DFT results

Task: estimate the r2SCAN+rVV10 result for the reaction O-H* + Nb(NtBu)(NEt2)3 → O-Nb(NtBu)(NEt2)2* + HNEt2 (first ligand exchange) on α-cristobalite SiO2(101) with 4.9 single silanols per nm² (1.63 nm² cell) (remark: not checked against measurements).
Answer: adsorption energy before reaction (negative if bound) -1.37 eV, reaction energy (from the separated reactants to the separated products) -1.59 eV, reaction energy (from the separated reactants to the separated products, at the best site found) -1.75 eV, reaction energy (from the separated reactants to the adsorbed products, before desorption) -2.04 eV and desorption energy of the gaseous product 0.45 eV